{"formula": "Ba2AgAs", "sg": "R-3m, no. 166", "case": "using the Ba2AgP cell parameters", "xc": "GGA-PBEsol", "calculated smallest direct gap [eV]": 0.561}
{"formula": "Al5P4As", "sg": "Imm2, no. 44", "xc": "HSEsol", "calculated smallest direct gap [eV]": 2.054}
{"formula": "V2S5", "sg": "C2/c, no. 15", "xc": "GGA-PBEsol", "volume [Å³/atom]": 17.3}
{"formula": "HfV3P2", "sg": "I4mm, no. 107", "case": "-1.5% (110) biaxial strain", "xc": "HISS", "calculated band gap [eV]": 0.00}
{"formula": "MoP", "sg": "P-6m2, no. 187", "case": "-1.5% (11-20) biaxial strain", "xc": "PET-OMat-S (machine-learned potential)", "energy relative to the unstrained cell [meV/atom]": 9.767, "mean in-plane stress, positive in tension [GPa]": -7.184}
{"formula": "LiSrTlCl6", "sg": "P312, no. 149", "xc": "r²SCAN", "density [g/cm³]": 3.486, "mean distance to the nearest neighbour [Å]": 2.664, "lattice constant a [Å]": 6.872, "lattice constant c [Å]": 5.959, "mean distance from the Li site to its 6 nearest neighbours [Å]": 2.717}
{"formula": "Pb5ZnS3Se3", "sg": "R3, no. 146", "xc": "DD-RSH-CAM", "calculated smallest direct gap [eV]": 2.200}
{"formula": "NbNi5", "sg": "Cmmm, no. 65", "xc": "GGA-PBEsol", "remark": "without LO-TO splitting", "highest zone-center phonon [cm-1]": 274}
{"formula": "TiAlC2", "sg": "P-6m2, no. 187", "xc": "r²SCAN", "resistivity times mean free path, ρλ (in the basal plane) [10⁻¹⁶ Ω m²]": 13.14, "resistivity times mean free path, ρλ (along c) [10⁻¹⁶ Ω m²]": 5.958}
{"formula": "BeCdSn2P4", "sg": "I-4, no. 82", "xc": "HSE", "calculated band gap [eV]": 1.61}
{"formula": "CrMn2Ga", "sg": "Fm-3m, no. 225", "xc": "PET-OMat-S (machine-learned potential)", "lowest optical phonon at the zone centre (negative if imaginary) [cm⁻¹]": 161.6}
{"formula": "CoNi3In4", "sg": "Im-3m", "xc": "GGA-PBEsol", "lowest optical phonon at the zone centre (negative if imaginary) [cm⁻¹]": 56.04}
{"formula": "ZrRhP", "sg": "F-43m", "xc": "r2SCANh", "calculated band gap [eV]": 2.04}
{"formula": "TiMo2SiC2", "sg": "P63/mmc, no. 194", "xc": "PET-OMAD-S (machine-learned potential)", "bulk modulus [GPa]": 235}
{"formula": "WPtAg", "sg": "P4/nmm, no. 129", "case": "-1.2% (001) biaxial strain", "xc": "EAM (force field)", "energy relative to the unstrained cell [meV/atom]": 1.337, "mean in-plane stress, positive in tension [GPa]": -1.174}
{"formula": "Ti6Mn3TlIn2", "sg": "Cmmm, no. 65", "xc": "r²SCAN", "volume [Å³/atom]": 16.0}